First-principles data

hydroxyl-covered monoclinic HfO₂(1̄11) with OH densities of 2.3 nm⁻² (terminal) and 2.3 nm⁻² (bridging), surface Hf atom (bonded to 6 O, and to Cl of the adsorbate; 1.7 Å below the adsorbate-free surface's top heavy atom; one of 2 alike) beside the adsorbed product of the step O-H* + HfCl4 → O-HfCl3* + HCl, adsorbate coverage of 0.76 per nm² / r2SCAN+rVV10 (remark: the product may have lower forms) / minimum bond distance r_min(Hf–O) 1.99 Å / Hf-O bond length (max) 2.27 Å / length of the Hf-Cl bond to the adsorbed species 2.69 Å